Calculated properties

Formula; Case; Method; Remark; Energy relative to the wurtzite phase [meV per formula unit]
planar-constrained hexagonal h-AlN with 16.7% of the cations replaced by Ga and 16.7% by La; stress-free, Al32Ga8La8N48 SQS supercell, one configuration; r2SCAN+rVV10; not checked against measurements; 343.1
planar-constrained hexagonal h-GaN with 25% of the cations replaced by Zn and 8.33% by W; stress-free, Ga32Zn12W4N48 SQS supercell, one configuration; PBEsol; "not checked against measurements; a structure has almost no gap, so the k-mesh may be too coarse"; 318.0
ZB GaN containing 25% beryllium and 25% tin (cation basis); stress-free, Ga24Be12Sn12N48 SQS supercell, one configuration; LDA; not checked against measurements; 11.8
ZB AlN containing 25% calcium and 25% germanium (cation basis); stress-free, Al24Ca12Ge12N48 SQS supercell, one configuration; HSE06 on r2SCAN+rVV10 geometries; not checked against measurements; 101.7
rock salt GaN with As on 2.08% of the anion sites; relaxed lattice, Ga48N47As simulation cell; PBEsol; the same calculation in r2SCAN+rVV10 missed its lab check; 882.1
Zn0.67Mg0.33O, layered hexagonal, buckling suppressed by constraint, Ga dopant on 4.17% and compensating V_cation on 2.08% of cation sites; stress-free, Zn29Mg16Ga2O48 SQS supercell, one configuration; LDA; not checked against measurements; 31.0
NaCl-type ZnO with Ce on 2.08% of cation sites, compensated by 2.08% cation-site vacancies; stress-free, Zn46CeO48 SQS supercell, one configuration; HSE06 on r2SCAN+rVV10 geometries; the same calculation in r2SCAN+rVV10 missed its lab check; 231.0
layered hexagonal (held flat) ZnO with Na on 8.33% of the cation sites and compensating vacancies on 4.17% of the O sites; stress-free, one quasi-random Zn44Na4O46 cell; HSE06 on r2SCAN+rVV10 geometries; not checked against measurements; 105.8